First-principles data

Calculations on wurtzite LiBr (P63mc) with HSE06+D3 yield a magnetic moment of 0.00 μB per atom. Calculations on perovskite-type LuRh3B with DFT-r2SCAN (remark: the magnetic order is undecided) yield a magnetic moment of 0.09 μB per atom. With DFT-r2SCAN, we obtain for Cu6ZnO8 (Fm-3m, #225) (remark: the magnetic order is undecided) a magnetic moment of 0.13 μB per atom. Calculations on Si2BP (I212121) with DFT-r2SCAN yield a magnetic moment of 0.00 μB per atom. Calculations on Ba2SnTe3 (C2/c, #15) with r²SCAN+rVV10 yield a magnetic moment of 0.00 μB per atom. With DFT-r2SCAN, we obtain for CeMgRh (P-62m, #189) (remark: the magnetic order is undecided) a magnetic moment of 0.33 μB per atom. Calculations on Ba5Sb4 (Cmce, #64) with r²SCAN+rVV10 yield a magnetic moment of 0.00 μB per atom. With DFT-r2SCAN, we obtain for CaPt3O6 (Cmmm, #65) a magnetic moment of 0.00 μB per atom. With rev-vdW-DF2, we obtain for YPS4 (yttrium thiophosphate) (P-1, #2) a magnetic moment of 0.00 μB per atom. Calculations on MgCo2(PO4)2 (P21/c, #14) with DFT-r2SCAN yield a magnetic moment of 0.00 μB per atom. Calculations on RbCuSn3 (I4mm) with DFT-r2SCAN yield a magnetic moment of 0.00 μB per atom. Calculations on rhombohedral K2Sn2O3 (R-3m, #166) with r²SCAN+rVV10 yield a magnetic moment of 0.00 μB per atom. Calculations on Zr3NiO (Cmcm, #63) with r²SCAN+rVV10 yield a magnetic moment of 0.00 μB per atom. Calculations on MgB4 (Pnma) with DFT-r2SCAN yield a magnetic moment of 0.00 μB per atom. Calculations on In10Si2O19 (Pm) with DFT-r2SCAN yield a magnetic moment of 0.00 μB per atom. With DFT-r2SCAN, we obtain for SrNb2O4 (Pbcm, #57) a magnetic moment of 0.00 μB per atom.